First-principles data

Crystal; System; Theory; Remark; QCC C_Q for In-115 [MHz]; Quadrupole asymmetry parameter η
reduced-density amorphous InGaZnO₄ (ρ = 5.24 g cm⁻³); "In atom (neighbours O at 2.02, 2.06, 2.06 and 2.09 Å; nearest metal Ga at 3.29 Å; 2.39 Å from the defect) at an O vacancy (charge +2; the missing O was bonded to 1 In, 1 Ga and 1 Zn; nearest metals Ga at 2.1 Å, In at 2.4 Å, Zn at 2.4 Å, Zn at 2.8 Å and In at 3.2 Å)"; LAK on r2SCAN geometries; "such values missed their lab check, which had only other elements; a learned potential made the glass"; 370; 0.10